Calculated properties

With r²SCAN+U, we obtain for Ra$_{2}$MnNpO$_{6}$ (radium manganese neptunium oxide) [Fm-3m] a nearest neighbours (Np–O) of 2.08 Å, a nearest neighbours (Mn–O) of 2.18 Å and a nearest neighbours (Ra–O) of 3.02 Å. Calculations on TiNb2Mo6 [P-1] with r2SCAN yield a nearest neighbours (Mo–Mo) of 2.67 Å, a nearest neighbours (Ti–Mo) of 2.71 Å and a nearest neighbours (Nb–Mo) of 2.73 Å. With r2SCAN, we obtain for Fr$_{3}$CmSb$_{2}$O$_{6}$ [P-3m1] a nearest neighbours (Sb–O) of 1.95 Å, a nearest neighbours (Cm–O) of 2.38 Å and a nearest neighbours (Fr–O) of 3.20 Å. Calculations on Na2Mn2SiSe6 [C2/m] with r2SCAN yield a nearest neighbours (Si–Se) of 2.44 Å, a nearest neighbours (Mn–Se) of 2.58 Å and a nearest neighbours (Na–Se) of 2.98 Å. With r2SCAN, we obtain for DyPd2Ga [Pnma] a nearest neighbours (Pd–Ga) of 2.52 Å and a nearest neighbours (Dy–Ga) of 2.97 Å. Calculations on TlBa$_{5}$I$_{4}$ (thallium barium iodide) [I4/m] with r²SCAN+rVV10 yield a nearest neighbours (Tl–Ba) of 3.36 Å and a nearest neighbours (Ba–I) of 3.51 Å. With r²SCAN+rVV10, we obtain for YHgTc$_{2}$O$_{8}$ (yttrium mercury technetium oxide) [P-3m1] a nearest neighbours (Tc–O) of 1.69 Å, a nearest neighbours (Y–O) of 2.24 Å and a nearest neighbours (Hg–O) of 3.09 Å. With r2SCAN, we obtain for Ac$_{2}$MgIrO$_{6}$ (actinium magnesium iridium oxide) [P2$_{1}$/c] a nearest neighbours (Ir–O) of 1.99 Å, a nearest neighbours (Mg–O) of 2.03 Å and a nearest neighbours (Ac–O) of 2.55 Å.